| crystal | space group | functional | ε′(633 nm) | imaginary part of the dielectric constant at a wavelength of 633 nm |
|---|---|---|---|---|
| Ca2RhPdSn4 | Amm2, No. 38 | r²SCAN | 1.0 | 16 |